## cubic Cs2WI6 (Fm-3m, cubic)
DFT-r2SCAN results
V/N: 42.8 Å³ per atom

## cubic RuPd3 (Pm-3m, cubic), using the FePd3 cell parameters
TM results
mean density of states in a window of roughly ±0.2 eV centred on EF: 1.485 states/eV per atom

## hexagonal Hf4MgN2Te (P-6m2, hexagonal)
DFT (LDA) results
mean density of states in a window of roughly ±0.2 eV centred on EF: 0.478 states/eV per atom

## orthorhombic MoPd2 (Cmcm, orthorhombic)
revTPSS results
remark: doubtful: it includes the strain energy of another functional's geometry
E_form: -0.12 eV atom⁻¹

## Ge3TeSeS4, 2D sheet
DFT-PBEsol results
remark: doubtful
VBM depth below vacuum: 5.59 eV

## tetragonal CS2 (P4_2/mnm, tetragonal), at 4.5 gigapascals
r²SCAN+D3(BJ) results
lowest ω_opt(Γ) (< 0 if imaginary): 94.36 1/cm

## orthorhombic CdCoF5 (Immm, orthorhombic)
DFT-HSE06 results
calculated bandgap energy: 3.46 eV

## HfSn3O8 (P2), at 12 GPa
HSE06@PBE results
calculated smallest direct gap: 4.673 eV

## SbBSe (R-3m), +1.5% biaxial strain in the (0001) plane
r²SCAN-L results
calculated bandgap energy: 0.00 eV

## Nb8Ni (Fmmm), at 4 GPa
PET-OMat-S (machine-learned potential) results
V/N: 17.2 Å³ per atom

## trigonal PbCa2CuSi2O8 (P-3m1, trigonal)
BLYP results
remark: doubtful: it includes the strain energy of another functional's geometry
E_form: -2.40 eV atom⁻¹

## rhombohedral Ni4B (R-3m, rhombohedral)
DFT-PBEsol results
maximum atom-resolved spin moment: 0.369 μB